monoclinic BaP2Si (space group C2/c)
functional: r²SCAN+rVV10
stiffness coefficient c46: 0.6 GPa

monoclinic Cl7Nb3O5Rb2 (space group C2/c)
functional: r²SCAN
stiffness coefficient c46: -5.7 GPa

monoclinic FMoO (space group C2/m)
functional: r²SCAN+U+rVV10
stiffness coefficient c11: 80.6 GPa
stiffness coefficient c12: 62.3 GPa
stiffness coefficient c13: 63.0 GPa
stiffness coefficient c22: 290 GPa
stiffness coefficient c23: 38.7 GPa
stiffness coefficient c33: 166 GPa

V2CoIr9 (space group P4/mmm)
functional: r²SCAN
stiffness coefficient c11: 539 GPa
stiffness coefficient c12: 230 GPa
stiffness coefficient c13: 232 GPa
stiffness coefficient c33: 530 GPa
stiffness coefficient c44: 250 GPa
stiffness coefficient c66: 265 GPa

monoclinic Ag2S5Sr2Zr (space group C2/m)
functional: r²SCAN
stiffness coefficient c11: 89.8 GPa
stiffness coefficient c12: 40.9 GPa
stiffness coefficient c13: 58.1 GPa
stiffness coefficient c22: 126 GPa
stiffness coefficient c23: 43.2 GPa
stiffness coefficient c33: 107 GPa

monoclinic AlMn8Zr3 (space group Cm)
functional: r²SCAN
stiffness coefficient c44: 58.9 GPa
stiffness coefficient c55: 56.9 GPa
stiffness coefficient c66: 60.7 GPa
stiffness coefficient c15: 5.5 GPa
stiffness coefficient c25: -8.9 GPa
stiffness coefficient c35: 8.0 GPa

Aurivillius-phase Bi2O9W2 (space group Pbcn)
functional: r²SCAN
stiffness coefficient c11: 140 GPa
stiffness coefficient c12: 56.5 GPa
stiffness coefficient c13: 26.1 GPa
stiffness coefficient c22: 151 GPa
stiffness coefficient c23: 18.5 GPa
stiffness coefficient c33: 130 GPa

monoclinic S2SbV (space group C2/c)
functional: r²SCAN
stiffness coefficient c46: -4.2 GPa

monoclinic PTe5Y6 (space group C2/m)
functional: r²SCAN+rVV10
stiffness coefficient c44: 50.0 GPa
stiffness coefficient c55: 50.5 GPa
stiffness coefficient c66: 33.3 GPa
stiffness coefficient c15: -18.9 GPa
stiffness coefficient c25: 18.8 GPa
stiffness coefficient c35: 1.3 GPa

NH4B6PO10(OH)4·H2O (space group P-1)
functional: r²SCAN+rVV10
stiffness coefficient c45: -13.8 GPa
stiffness coefficient c46: 10.3 GPa
stiffness coefficient c56: -11.8 GPa

monoclinic IrPd3Zr4 (space group Pm)
functional: r²SCAN
stiffness coefficient c46: -0.9 GPa

tetragonal FeMoTa4 (space group P4/mmm)
functional: r²SCAN
stiffness coefficient c11: 365 GPa
stiffness coefficient c12: 146 GPa
stiffness coefficient c13: 154 GPa
stiffness coefficient c33: 330 GPa
stiffness coefficient c44: 75.3 GPa
stiffness coefficient c66: 75.3 GPa

Yb8Si11 (space group Imm2)
functional: r²SCAN
stiffness coefficient c44: 45.4 GPa
stiffness coefficient c55: 52.6 GPa
stiffness coefficient c66: 71.0 GPa

V11Co (space group Immm)
functional: r²SCAN
stiffness coefficient c44: 30.3 GPa
stiffness coefficient c55: 77.4 GPa
stiffness coefficient c66: 36.7 GPa

orthorhombic Ag2AsBaSe4 (space group I222)
functional: r²SCAN+rVV10
stiffness coefficient c11: 74.3 GPa
stiffness coefficient c12: 40.1 GPa
stiffness coefficient c13: 30.3 GPa
stiffness coefficient c22: 52.4 GPa
stiffness coefficient c23: 25.0 GPa
stiffness coefficient c33: 48.2 GPa

monoclinic CaF7Ta (space group P21/m)
functional: r²SCAN
stiffness coefficient c11: 111 GPa
stiffness coefficient c12: 41.8 GPa
stiffness coefficient c13: 38.3 GPa
stiffness coefficient c22: 87.9 GPa
stiffness coefficient c23: 59.5 GPa
stiffness coefficient c33: 113 GPa